Compound; Symmetry; Case; Method; Remark; Result
CuCl2(001); -; reaction Cu* + 2 Cl* + Hdmae(g) → Cu vacancy + CuCl(dmae)(g) + HCl(g) (dmae = 2-dimethylaminoethoxide) at a top Cu atom (originally bonded to 4 Cl), 1.67 nm² cell; HSE06-D3(BJ)//r2SCAN+rVV10; "r2SCAN+rVV10 missed its lab check on which materials etch; a lower magnetic state may exist; its electronic state is in doubt"; overall energy of reaction per atom etched 3.45 eV
inward diffusion of F at the Mo(100) surface; -; 1.3 F atoms/nm², from its most stable site up to 2.15 Å deep to that 2.15 to 4.3 Å deep; RPBE + harmonic transition-state theory on rescaled rev-vdW-DF2 geometries and vibrations; not checked against measurements; "base-10 logarithm of the rate constant in s⁻¹ at 200 °C 3.9; base-10 logarithm of the rate constant in s⁻¹ at 300 °C 5.3; base-10 logarithm of the rate constant in s⁻¹ at 400 °C 6.3"
α-cristobalite SiO2(101) with 4.9 single silanols per nm²; -; "reaction O-Al(NMe2)2* + NH3 → O-Al(NH2)(NMe2)* + HNMe2 (co-reactant's ligand exchange; following O-H* + Al(NMe2)3 → O-Al(NMe2)2* + HNMe2; the grafted Al is bonded to one O and one OH of the surface), 1.63 nm² cell"; HSE06-D3(BJ)//r2SCAN+rVV10; "not checked against measurements; includes a rearrangement of the surface"; adsorption energy E_ads of the reactant (negative = exothermic) -0.95 eV
F-terminated Si(110) (one F per surface Si atom); -; "etch step (*Si)(*SiF)SiF2 + F2(g) → (*Si)SiF3 + *SiF2 (F2 breaking the Si-Si chain bond; once the site has reacted with 1 F2), 1.25 nm² cell"; HSE06-D3(BJ)//r2SCAN+rVV10; "a ligand bridges two atoms, which the equation doesn't show; its k-points omit Γ, so the gap may be too wide; the molecule's second half may instead land elsewhere or escape"; theoretical band gap of the thin slab with adsorbed products, including surface states 2.44 eV
amorphous In-Zn-O with In:Zn = 5:1; -; "O atom (of a hydroxyl; neighbours Zn at 1.96 Å (which has 4 O), In at 2.21 Å (6 O), In at 2.39 Å (6 O); H at 1.009 Å; 1.01 Å from the defect) at interstitial H (charge +1; as a hydroxyl; nearest metals Zn at 2.4 Å, In at 2.6 Å, In at 2.7 Å, In at 2.8 Å and Zn at 2.8 Å), 1 eV broadening, energy scale calibrated to ZnO's measured peak"; r2SCAN with a full core hole; "such values missed their lab check; a learned potential made the glass"; "oxygen K-edge XAS onset (0.25 Mb cross-section threshold) 533.27 eV; O K-edge XAS intensity-weighted average energy (IWAE, 528–548 eV) 539.32 eV; energy of the sole O K-edge XANES peak 538.9 eV"
B1 magnesium oxide; -; nitrogen–sodium complex (N_O–Na_Mg), charge +3, spin 1/2, about C1 symmetry, nucleus: O with 6 Mg at 1.89 to 2.22 Å, 2.98 Å from the atom with the most spin; r2SCAN on HSE06 geometries; in a test radical the isotropic part was over 25% off the all-electron value; "Fermi contact hyperfine coupling a_iso of ¹⁷O -1.20 MHz; axial component of the ¹⁷O hyperfine tensor, (A∥ − A_iso)/2 -1.58 MHz"
iridium; #225; Al-F complex (substitutional Al and off-center substitutional F on two Ir sites), 108-site supercell, 4.23 Å apart, on lattice sites 3.85 Å apart, sharing no host neighbours, F beside 3 Ir; RPBE on rescaled r2SCAN geometries; "the same calculation in r2SCAN missed its lab check on indium's pairs in Cu and Ag; may include binding to the vacancy beside F"; pair binding energy (positive when binding is favorable) -0.144 eV
reaction of [Hf(OH)6]²⁻ with C2H4O3 in water to give [Hf(C2H2O3)(OH)4]²⁻ plus 2 H2O; -; ligand, in any protonation state: glycolate; PBE0-D3(BJ)/SMD//B3LYP-D4 with 12 explicit outer waters; "not checked against measurements, and ωB97M-V/SMD's mean absolute error on binding constants is 2.5 log units; a structure keeps a stray imaginary mode"; log10 equilibrium constant (25 °C) 11.6
initially bare anatase TiO2(101), after adsorbing 7.8 HCl per nm²; -; removal of one surface atom as H2O(g), 1.16 nm² cell; HSE06//r2SCAN+rVV10; "not checked against measurements; a rebuilt layer, which a real surface needn't reach; an upper bound"; lowest removal energy found among the sites, with any ligands supplied by the surface 0.58 eV
EtOH adsorbed on fluorinated α-Al2O3(0001), with 5.1 terminal F and 5.1 bridging F per nm²; -; coverage 0.73 per nm², intact; r2SCAN+rVV10; a bond of the surface opens; "d_min(O_ads-Al_surf) 1.86 Å; length of the shortest O-H···F H-bond, measured from the adsorbate H atom to the acceptor 1.67 Å; largest Δd(C-O) on adsorption 0.059 Å; largest Δd(O-H) on adsorption 0.017 Å; largest Δd(C-H) on adsorption -0.013 Å"
hydroxylated (-111)-oriented monoclinic HfO2 surface with 2.3 × 10¹⁴ terminal and 2.3 × 10¹⁴ bridging OH per cm²; -; "band of the symmetric C-H stretch of CH3 bonded to C (mixed with the symmetric C-H stretch of CH2 bonded to two C; one mode per cell) at the reacting site after the step O-H* + Si(nPr)Cl3 → O-Si(nPr)Cl2* + HCl, 1.3 nm² cell"; r2SCAN+rVV10; "not checked against measurements; the product may have lower forms"; IR intensity per cell from the dynamic dipole normal to the surface 14 km/mol
vacant Si site near the interface of Al2O3 on 4H-SiC(0001); -; 5.9 Å into the 4H-SiC from interface 1, the Si face, (0001), of 4H-SiC against Al2O3, at a site bonded to 4 C; HSE06 hybrid DFT; one site in one model; "total spin magnetic moment (q = -2) 2 μB; shortest C-C distance across the vacancy in charge state -2 3.34 Å; peak single-atom spin from Hirshfeld population analysis, on C, in the -2 charge state 0.54 μB"
monoclinic ZrO2; P21/c; La on Zr's site next to Nb on Zr's site, in its lowest form at each charge; HSE06 hybrid DFT; "the pair may not be bound; not checked against measurements"; "charge-state -2 relaxation volume, Fermi level pinned to the valence band edge 14.5 Å3; V_rel (q = -2, EF = CBM) 15.6 Å3"
SnSSe-on-PtSe2 heterobilayer at a fractional upper-layer shift of 7/12 of the long unit-cell diagonal from the AbC CbA registry, SnSSe ordered Se-Sn-S bottom to top; -; sites lettered from the bottom, anions in capitals, strained to a common lattice, AbC AcB is at 1/3; r2SCAN+rVV10; not checked against measurements; "stacking energy with respect to AbC AcB 2.79 meV per unit cell; interlayer separation measured between the facing planes of atoms 3.202 Å; potential step ΔV (upper minus lower vacuum) -250.6 mV"
Cl at the Σ17 (530)[001] symmetric tilt grain boundary in bcc W; -; substituting for W 1.4 Å from the boundary plane, one solute atom per 0.88 nm²; r2SCAN meta-GGA; "this method missed its lab check; the solute relaxes over 1 Å off that site"; impurity segregation energy with respect to the substitutional position in bulk W (negative = attractive) -2.37 eV
wurtzite-type ZnO(10-10), clean surface; -; ligand transfer O* + GeF4 → O-GeF3* + F*, which hands F to a top Zn atom (originally bonded to 3 O), 1.34 nm² cell; HSE06-D3(BJ)//r2SCAN+rVV10; "not checked against measurements; a higher saddle may lie on the way; the saddle covers only a later part of the step"; "activation energy Ea, referenced to the adsorbed state 0.88 eV; ETS relative to the separated reactants -1.64 eV"
NH2- and NH-terminated a-Si3N4 (rearranged structure); -; one impact of a neutral 5 eV Cl atom, incident along the normal, aimed at a point 0.1 Å from the highest Si atom, on a line that passes 0.60 Å from H 0.7 Å above the top and 0.66 Å from N at the top, slab at 0 K; r2SCAN molecular dynamics; "not checked against measurements; one trajectory, not a mean; a learned potential made the glass"; "relaxed depth of the Cl that stays below the host's highest atom, negative above it 0.1 Å; number of bonds of the slab remaining broken among retained atoms, after relaxation 1; number of bonds formed in the slab between the remaining atoms after relaxation 0.00"
amorphous In-Ga-Zn oxide (In:Ga:Zn = 2:3:1); -; "H atom (of a hydroxyl; nearest O at 0.978 and 2.13 Å; its O has In at 2.23 Å (which has 4 O), In at 2.28 Å (6 O), In at 2.40 Å (6 O)) at an O vacancy holding two H (charge +2; as one H on metal and a hydroxyl; the missing O was bonded to 2 In and 1 Ga; nearest metals Ga at 1.8 Å, In at 2.1 Å, In at 2.5 Å, Ga at 2.9 Å and Zn at 3.1 Å)"; LAK on r2SCAN geometries; "such values missed their lab check, which had only other elements; a learned potential made the glass"; "C_Q(²H) 0.260 MHz; η (EFG) 0.05"
4H-SiC; P63mc; Ba on C's site, 4H polytype, hexagonal (h) C site, charge +2, 2 unpaired electrons, no free-carrier scattering, 1e20 defects/cm³; r2SCAN + T-matrix and Boltzmann transport; "this method missed its lab check on dopants that give free carriers; the defect's scattering is probably a little low; leaves out scattering by the defect's spin or reorientation"; "average rate of phonon scattering by defects at 2 THz 7.4 ns⁻¹; average rate of phonon scattering by defects at 3 THz 780 ns⁻¹; average rate of phonon scattering by defects at 4 THz 41 ns⁻¹; average rate of phonon scattering by defects at 6 THz 43 ns⁻¹; average rate of phonon scattering by defects at 8 THz 120 ns⁻¹; average rate of phonon scattering by defects at 12 THz 180 ns⁻¹"
the transition state of the gas-phase ligand exchange Rh(acac)(cod) + AlCl3 → Rh(cod)Cl + Al(acac)Cl2; -; "singlet path, step 1 of 2; acac: acetylacetonate, cod: 1,5-cyclooctadiene"; ωB97X-D3(BJ); -; "Al-O internuclear distance for the bond formed in going from reactants to products 2.09 Å; Al-O Mayer bond order (bond formed by the reaction) 0.49"
bare TiC(100) surface; -; etch step SF6(g) → 2 F (each on 1 Ti) + SF4 (on 1 Ti), where the SF4 is held only through its F, with no bond from its S to the surface (SF6 breaking its S-F bond), 1.21 nm² cell; RPBE//r2SCAN+rVV10; "not checked against measurements; a lower path may exist"; "activation energy Ea, referenced to the adsorbed state 0.24 eV; ETS relative to the separated reactants 0.45 eV; reverse reaction barrier 2.70 eV; overall barrier height, max(Ej − Ei) for state j after state i 0.45 eV"
cleavage of the Ge-Ge linkage in the Ge cluster model Ge(OH)3-GeH3 by aqueous HF together with H3O⁺; -; 3 further explicit waters, etchant at 1 mol/L, its parts already together, associative path; ωB97M-V/SMD//B3LYP-D4; this method missed its lab check; "Eel(reactant complex) − Eel(separated reactants) -55.9 kJ/mol; relative electronic energy of TS1 (Ge–F formation and 2 H transfers, separated reactants taken as zero) -28.7 kJ/mol; electronic energy of formation of the first intermediate (adduct) from the isolated reactants -68.0 kJ/mol; electronic energy of the second transition state relative to the separated reactants, Ge-Ge breaks and 2 H transfers 99.1 kJ/mol; electronic energy of IM2 (bond cleaved, new group attached to the centre) with respect to the isolated reactants 93.5 kJ/mol; electronic energy of the third transition state (hydrogen transfer) with respect to the separated reactants 102.3 kJ/mol"
amorphous InGaZnO4 (cooled at 270 K/ps); -; "O atom (of a hydroxyl; neighbours Zn at 2.04 Å (which has 5 O), Zn at 2.06 Å (4 O), In at 2.21 Å (5 O); H at 0.984 Å; 0.98 Å from the defect) at two interstitial H from a split H2 (charge 0; as one H on metal and a hydroxyl; the metals nearest to either H are Zn at 1.7 Å, In at 2.1 Å, Zn at 2.5 Å, Zn at 2.5 Å and In at 2.7 Å)"; LAK on r2SCAN geometries; "such values missed their lab check; a learned potential made the glass"; "¹⁷O quadrupole coupling C_Q (eQV_zz/h) -5.03 MHz; η (EFG) 0.23"
the gas-phase ligand exchange TiF4 + GeH4 → TiHF3 + GeH3F; -; -; CCSD(T)//ωB97X-D3(BJ); "not checked against measurements; the saddle lies below the separated products; its basis overbinds saddles with such heavy atoms, so the barrier is probably too low"; enthalpy of activation at 298 K (singlet pathway, from separated reactants) 137.4 kJ/mol